Calculated properties

r2SCAN with half a core hole predicts that an O atom (neighbours Ga at 1.84 Å (which has 4 O), Ga at 1.84 Å (4 O), Ga at 1.96 Å (5 O)) in amorphous Ga-Zn-O with Ga:Zn = 1:2 (defect-free, melt-quenched sample 4, broadened by 1 eV, energy scale aligned to the experimental peak of ZnO) (remark: not checked against measurements; a learned potential made the glass) has a peak absorption cross section at the oxygen K edge (1st peak out of 2) of 1.18 Mb and an O K-edge XANES peak height (absolute cross section, 2nd of 2 peaks) of 0.78 Mb. r2SCAN with HSE06 band edges predicts that Ag_{Si} in zircon-type hafnium silicate has a 0–0 transition energy for electron capture starting from charge state -1 of 4.01 eV, a structural relaxation energy after a defect of charge -1 captures an electron of 0.74 eV, an average phonon energy for electron capture in charge state -1 of 77 meV, a lower limit of the Huang-Rhys parameter for electron capture at q = -1 of 9.5, a classical electron capture barrier for charge state -1 of 3.62 eV and an emission bandwidth at 300 K for electron capture by a center of charge -1 of 0.59 eV. PBEsol on HSE06 geometries predicts that the Zr_{Hf}-V_{O} associate in ferroelectric orthorhombic hafnium oxide (charge -1, spin 1/2, on the O site with 4 Hf at a mean 2.18 Å, about C1 symmetry, nucleus: O with 3 Hf at 2.11 to 2.22 Å and 1 Zr at 2.16 Å, 2.16 Å from the atom with the most spin) (remark: the electron may be partly the host's own) has an isotropic ¹⁷O HFCC of -1.93 MHz, a uniaxial hyperfine constant b of the oxygen-17 nucleus (A∥ = a + 2b) of -2.23 MHz, a quadrupolar coupling constant χ of oxygen-17 of -1.39 MHz and a Voronoi spin population of the atom of 0.035 electrons. r2SCAN+rVV10//rev-vdW-DF2 predicts that the dissociation of adsorbed HCOOH to adsorbed HCO and OH on the Ir(111) surface with CO preadsorbed at a coverage of 7.8 nm⁻² (simulation cell of 1.03 nm² in the surface plane) (remark: the same calculation in rev-vdW-DF2 missed its lab check on clean surfaces' barriers; the layer rearranges into a higher form than its reference, and a lower one may exist) has an energy barrier for the surface reaction from the adsorbed initial state of 0.58 eV, a reverse activation energy relative to the separately adsorbed products of 0.21 eV and a difference in gas-referenced transition-state energy between the covered and clean surfaces (covered − clean) of 0.43 eV. HSE06 predicts that the Mg_{Ga}-Mg_{Ga} associate in gallium nitride (lowest-energy configuration for each charge state) (remark: the pair may not be bound; not checked against measurements) has a charge-state -2 relaxation volume, Fermi level pinned to the valence band edge of 6.6 Å³, a relaxation volume at charge -2, Fermi level at the bottom of the conduction band of -5.6 Å³, a strain derivative of the defect formation energy, dE_f/dε, for biaxial tension in the (001) plane, q = -2, E_F at the VBM of -107 meV/%, a dE_f/dε for uniaxial stress ∥ [100] (ε > 0 in tension, q = -2, E_F = E_VBM, min. over orientations) of -37 meV/% and a formation energy change per unit tensile strain under [100] uniaxial stress, highest value over orientations, q = -2, E_F at the valence band maximum of -35 meV/%. PBEsol gives the band of the Si-O stretch of OH bonded to Si (mixed with the bend of OH bonded to Si; motion of the slab's own bonds; the 3rd highest in wavenumber of 3 such; one mode per cell) at the reacting site after the step O-HfBr3* + H → O-HfBr2* + HBr (earlier: HfBr4 binds at O-H and loses Br as HBr) on hydroxylated (101) face of α-cristobalite SiO2 with 4.9 OH nm⁻² present as single silanols (lateral cell size 1.6 nm²) (remark: not checked against measurements; the product may have lower forms; less sure, as it couples to atoms that were held) an infrared intensity I_⊥ (per cell, field perpendicular to the surface plane) of 22 km/mol. ωB97M-V/SMD//B3LYP-D4 predicts that the aqueous cleavage of the Si-Si bond of Si(NH2)3-SiH3 (a cluster model of silicon-rich nitride) by water (3 further explicit waters, in pure water, associative path) (remark: this method missed its lab check) has a product-complex free energy at 25 °C, referenced to the free reactants of -125.9 kJ/mol. r2SCAN+rVV10 on rev-vdW-DF2 geometries gives an ordered monolayer of the silanetriol C8H20O3Si (O-H* + R-Si(OH)3 → O-Si(OH)2R* + H2O, R = octyl) on hydroxylated monoclinic ZrO2(-111), with 4.5 bridging OH per nm² (4.51 molecules per nm², 2 per cell) (remark: this kind of calculation missed its lab check; such changes were mostly too negative; the silanes aren't cross-linked; includes a rearrangement of the surface) a work function shift ΔΦ on coating (vacuum-level step, excluding band bending) of 0.08 eV. r²SCAN gives Fe_{Hf} in ordered Hf0.5Zr0.5O2 (space group Pc) (total magnetic moment 5 μB for q = +1 and 6 μB for q = 0) (remark: the same atoms are lower as another defect; the spin is unsure; a lower electronic state was found; the host also self-traps holes; such energies were too low in their lab check) a vertical photoionisation energy for hole release from charge state +1 of 1.66 eV. rev-vdW-DF2 on r2SCAN+rVV10 geometries predicts that one NO molecule on freestanding O-doped porous graphene (pore of one missing six-atom ring, 6 substitutional O atoms at the rim) (in its physisorption well on the way out) has a net magnetic moment of 1 μB. ωB97M-V//r2SCAN+rVV10 gives the ligand transfer F* + Al(NMe2)3 → NMe2* + AlF(NMe2)2, which hands NMe2 to the added Al atom (originally bonded to 5 F) on α-AlF3(01-12) + 1 AlF3 (lateral cell area of 1.92 nm²) (remark: not checked against measurements; the product has a lower form) an E(separated products) − E(most strongly bound state found) of 2.95 eV. LAK on r2SCAN geometries gives an O atom (bonded to 3 Ga; 3.74 Å from the defect) at interstitial H (charge -1; as H on metal; nearest metals Ga at 1.6 Å, Ga at 2.7 Å, Ga at 3.2 Å, Ga at 3.2 Å and Zn at 3.4 Å) in amorphous Ga-Zn-O with Ga:Zn = 5:1 (remark: such values missed their lab check; a learned potential made the glass; usually not the lowest form at this charge; includes a lasting rearrangement of the glass) a ¹⁷O NMR quadrupolar coupling parameter C_Q of 4.96 MHz. rev-vdW-DF2 predicts that CHOH adsorbed on Ru(0001) precovered with 1.3 chd per nm² (1.59 nm² cell, chd: 1,3-cyclohexadiene) (remark: an adsorbed state may be short-lived; the search may have missed a lower arrangement of the layer) has a sum of net atomic Bader charges over the adsorbate of -0.46 e, a ΔΦ (after minus before adsorption) of -0.14 eV and a highest adsorbate normal-mode frequency (harmonic approximation) of 3491 cm^-1. HSE06//r2SCAN+rVV10 gives β-Si3N4(10-10) with 4.5 NH2 and 4.5 NH per nm², after replacing 4.5 NH2 per nm² by Cl (1.32 nm² cell) a modification-induced vacuum level shift, measured against the potential deep inside the slab of 1.64 eV. HSE06 predicts that the Hf_{Al}-Zr_{Al} associate in aluminum nitride (charge -1, spin 1/2, about Cs symmetry, nucleus: Hf with 5 N at 2.08 to 2.86 Å, part of the defect, 2.78 Å from the atom with the most spin) (remark: hardly checked against measurements for such a metal; the isotropic part lacks core polarization) has a ¹⁷⁷Hf HFC principal value A_ii (lowest in magnitude) of 16.4 MHz, an intermediate-magnitude principal value of the ¹⁷⁷Hf hyperfine tensor of 29.6 MHz and a principal component of A(¹⁷⁷Hf) with the largest absolute value of 63.6 MHz. ωB97X-D3(BJ) predicts that the RuOF4·CH3CH(CH3)OH reactant complex preceding gas-phase protolysis to RuO(CH3CH(CH3)O)F3 + HF (total electron spin 0) has a r(H–F) for the bond made in the reaction of 2.22 angstrom and a Mayer bond order for the hydrogen–fluorine bond established in the course of the reaction of 0.00. r2SCAN on r2SCAN+rVV10 geometries gives an N atom (bonded to 2 C and Hf; one of 2 alike) of intact adsorbed Hf(NMe2)4 on bare Pnma-NiSi(010) (shortest cell edge along b) (areal coverage of 0.44 per square nanometer) (remark: the thin slab distorts; the surface is metastable, as it has a lower form; partly dissociated, with a bond stretched by over 18%) a Bader effective charge of nitrogen in the ground state of -1.28 e, a Bader charge of N with the core hole (hole charge included) of -1.19 e, a gain in QTAIM electron population of the adsorbate due to the core hole (exaggerates the charge transfer) of 0.50 and a range of initial-state N 1s core-level shifts among like atoms (max − min) of 0.07 eV. r²SCAN gives an O atom (neighbours Zn at 1.89 Å (which has 3 O), Zn at 1.99 Å (5 O), Zn at 2.00 Å (4 O), In at 2.23 Å (5 O)) in a-In–Ga–Zn–O with cation ratio In:Ga:Zn = 1:3:6 (defect-free, melt-quenched sample 5) (remark: not checked against measurements; a learned potential made the glass) an initial-state O 1s core-level binding energy shift relative to the O average in the defect-free film of 0.11 eV. B3LYP-D4/C-PCM predicts that the first transition state in the aqueous cleavage of the Si-O bond of Si(OH)-O at a corner of the cube Si8O12, whose other corners bear H (a cluster model of SiO2) by F⁻ (3 further explicit waters, etchant at 1 mol/L, associative path; at this point: Si-F forms) has a Si-O bond distance (bond to the leaving group) of 1.638 angstrom, a magnitude of the imaginary wavenumber of 174 cm^-1, a forming Si–F bond distance of 2.220 angstrom and a ∠(forming bond, bond to LG) of 83 °. RPBE on r2SCAN geometries predicts that vacancy-mediated migration of Ta in ditungsten carbide (space group P-31m) (occupying the W lattice site, associated with a missing W atom) (remark: the same calculation in r2SCAN missed its lab check) has an activation energy of diffusion at a fixed vacancy concentration of 3.02 eV. harmonic transition-state theory on RPBE//rev-vdW-DF2 gives the reaction CH3CH* → CH3C* + H* on Al-terminated Ni2Al3(10-11) a log10(k_f/s⁻¹) at 200 °C of -1.7, a log10(k_f/s⁻¹) at 300 °C of 1.0, a log10(k_f/s⁻¹) at 400 °C of 2.9 and a log₁₀(k_−1/s⁻¹), reverse step, per site with θ = 1 for each reacting adsorbate, T = 300 °C of -2.9. r2SCAN on HSE06 geometries gives Fe_{La} in hexagonal lanthanum oxide (space group P-3m1) (charge +3, spin 2, about C1 symmetry, nucleus: La with 7 O at 2.32 to 2.79 Å, 3.44 Å from the atom with the most spin) (remark: this charge is never the stable one; a lower, rearranged state exists) a Voronoi spin population of the atom of 0.006 electrons. collision-limit rate theory on PBE0-D3(BJ)//ωB97X-D3(BJ) gives the metathesis reaction HfH2I2 + BH3 → HfH3I + BH2I in the gas phase (remark: not checked against measurements; no saddle was found, and the real rate may be far lower; one step's saddle wasn't found in DFT; the pair may be trapped as a complex) a log10 rate constant (upper bound, cm3 molecule-1 s-1, 100 °C, high-P limit) of -26.5, a log10 rate constant (upper bound, cm3 molecule-1 s-1, 200 °C, high-P limit) of -22.6, a log10 rate constant (upper bound, cm3 molecule-1 s-1, 300 °C, high-P limit) of -20.1 and a log10 rate constant (upper bound, cm3 molecule-1 s-1, 400 °C, high-P limit) of -18.4. r2SCAN+rVV10 predicts that the band of the antisymmetric Hf-Cl stretch of Cl bonded to Hf (one mode per cell) at the reacting site after the step O-H* + O-HfCl3* → (O)2HfCl2* + HCl (earlier: HfCl4 binds at O-H and loses Cl as HCl) on amorphous InGaZnO4 with 6.9 OH per nm² (1.2 nm² cell) (remark: such values missed their lab check in r2SCAN+rVV10; one small patch, and a learned potential made the glass; the product may have lower forms) has a wave number (harmonic) of 376 cm^-1 and a harmonic frequency with H replaced by D of 376 cm^-1.